Crystal & Symmetry & Method & Remark & ΔE_mix vs. P-3m1 PdSe2 and P-3m1 PdS2 [meV atom⁻¹] \\
\hline
Pd4SeS7 & P3m1 & rev-vdW-DF2 & doubtful: it includes the strain energy of another functional's geometry & 2.399 \\